Computed values

At the r2SCAN meta-GGA level, YZn2MoO6 (Pca21) shows a formation energy per atom of -2.37 eV/atom.